DFT results

Rh in place of one Si atom 4.6 Å below the Si/Ti-terminated C54-TiSi2(131) surface, axes a < b < c by r2SCAN+rVV10 on rescaled rev-vdW-DF2 geometries (remark: the same calculation in rev-vdW-DF2 missed its lab check on pure metals) → substitution energy of Rh for Si relative to bulk Rh and bulk Si 1.05 eV